Calculated properties

β-silicon nitride (P6_3/m, No. 176), Y_Si, -1 charge state, 1 × 10²⁰ defects per cm³, excluding scattering by free carriers, isotropic average
functional: PBEsol (partly with r2SCAN force constants) + T-matrix and Boltzmann transport
remark: the same calculation in r2SCAN missed its lab check on dopants that give free carriers; the defect's scattering is probably a little low; this method makes the pure crystal's conductivity far too high; a defect's relative effect may be much too large
lattice thermal conductivity suppression (1 − κ_L/κ_L,0) at 300 K: 71 %